Calculations on an interstitial O2 molecule in a-InGaZnO of composition In:Ga:Zn = 2:1:3 (at a site beside a void where it rests at charge 0 as a triplet O2 molecule, with O bonded to Zn at 2.39 Å, and O bonded to Zn at 2.20 Å, Zn at 2.35 Å) with HSE06 (relaxed in HSE06) (remark: a learned potential made the glass; not checked against measurements, and a related check on crystals missed; one site in one model) yield an E_CBM - E(0/2−) of 0.71 eV.
With r²SCAN+rVV10+SOC, we obtain for Al-substituted h-BN monolayer with an adjacent V_N, Al on the B sublattice, free-standing (remark: the conduction band edge is a weakly bound state; such values missed their lab check) a donor ionization energy (+/0) of 4.04 eV and an E_CBM - E(0/−) of 1.36 eV.
With HISS, we obtain for a peroxide center from intrinsic hole trapping (q = +2) in low-density amorphous InGaZnO4 at 5.24 g/cc (on atoms within a few Å of an O site at the top of the valence band, originally bonded to In at 2.06 Å, In at 2.08 Å, In at 2.09 Å) (remark: a learned potential made the glass; not checked against measurements, and a related check on crystals missed; one site in one model; includes a lasting rearrangement of the glass) an E_CBM - E(2+/0) of 2.11 eV and an E(2+/0) - E_VBM of 1.10 eV.
Calculations on interstitial O in amorphous In-Ga-Zn oxide (In:Ga:Zn = 3:1:1) (at a site where it rests at charge 0 as a peroxide ion, with O bonded to Zn at 1.97 Å, Ga at 2.04 Å, and O bonded to In at 2.09 Å, In at 2.19 Å) with HSE06 (relaxed in HSE06) (remark: a learned potential made the glass; not checked against measurements, and a related check on crystals missed; one site in one model) yield an E_CBM - E(0/−) of -0.33 eV, an E_CBM - E(−/2−) of 1.13 eV, an E(0/2−) - E_VBM of 1.83 eV, an acceptor ionization energy (0/−) of 2.57 eV and an E(−/2−) - E_VBM of 1.10 eV.
Calculations on H interstitial in amorphous In-Ga-Zn-O (In:Ga:Zn = 4:1:1) (174-atom sample no. 5) with DFT (r2SCAN) (remark: a learned potential made the glass; not checked against measurements; the RPA puts such levels lower in energy; corrected for the glass's own relaxation; the trap may ionise in a larger cell) yield an E_CBM − ε(+1/-1), each charge state in its own ground-state site of -0.99 eV.
Calculations on an O vacancy in amorphous Ga-Zn oxide (Ga:Zn = 1:2) (156-atom sample no. 4) with DD-PBE0 (remark: a learned potential made the glass; not checked against measurements) yield an E_CBM − ε(+2/0), each charge state in its own ground-state site of 0.55 eV.
With DFT (r2SCAN), we obtain for amorphous indium gallium oxide (1:2 In:Ga) with one O replaced by F (mean over sites) (remark: a learned potential made the glass; not checked against measurements; some sites trap no further electrons; some of its traps are shallow in r2SCAN, and may ionise in a larger cell) an E_CBM - E(+/−) of -0.72 eV.
With HISS, we obtain for a single Cl-for-O substitution in an amorphous oxide with cation composition In:Ga:Zn = 1:3:2 (at an O site originally bonded to Ga at 1.85 Å, In at 2.06 Å, In at 2.12 Å, Zn at 2.47 Å) (remark: a learned potential made the glass; not checked against measurements; one site in one model; includes a lasting rearrangement of the glass) an E_CBM - E(+/−) of 0.46 eV.
With hybrid DFT (HSE06), we obtain for oxygen vacancy in amorphous indium–gallium–zinc oxide (In:Ga:Zn atomic ratio 1:1:4) (156-atom sample no. 1) (remark: a learned potential made the glass; not checked against measurements; the RPA puts such levels lower in energy) an E_CBM − ε(+2/0), each charge state in its own ground-state site of -0.04 eV.
With HISS, we obtain for oxygen interstitial (O_i) in amorphous Ga-Zn oxide with Ga:Zn = 2:1 (at a site where it rests at charge 0 as a peroxide ion, with O bonded to Ga at 1.85 Å, Ga at 1.97 Å, and O bonded to Zn at 2.03 Å, Ga at 2.13 Å) (remark: a learned potential made the glass; not checked against measurements, and a related check on crystals missed; a single hole may be bound too weakly; one site in one model) an E_CBM - E(0/−) of 0.76 eV, an E_CBM - E(−/2−) of 2.92 eV, an acceptor ionization energy (0/−) of 3.04 eV and an E(−/2−) - E_VBM of 0.88 eV.
With HSE06 (relaxed in HSE06), we obtain for oxygen interstitial (O_i) in amorphous In-Ga oxide with In:Ga = 1:1 (at a site where it rests at charge 0 as a peroxide ion, with O bonded to Ga at 2.00 Å, In at 2.16 Å, and O bonded to In at 2.22 Å, In at 2.34 Å, In at 2.53 Å) (remark: a learned potential made the glass; not checked against measurements, and a related check on crystals missed; one site in one model) an E_CBM - E(0/−) of 0.50 eV, an E_CBM - E(−/2−) of 1.36 eV, an E(0/2−) - E_VBM of 1.90 eV, an acceptor ionization energy (0/−) of 2.33 eV and an E(−/2−) - E_VBM of 1.47 eV.
With HSE06 (relaxed in HSE06), we obtain for oxygen interstitial (O_i) in amorphous In-Zn oxide with In:Zn = 1:5 (at a site where it rests at charge 0 as a peroxide ion, with O bonded to In at 2.16 Å, In at 2.21 Å, and O bonded to Zn at 1.97 Å, Zn at 2.00 Å) (remark: a learned potential made the glass; not checked against measurements, and a related check on crystals missed; the RPA puts such levels lower in energy; one site in one model) an E_CBM - E(0/2−) of 0.80 eV.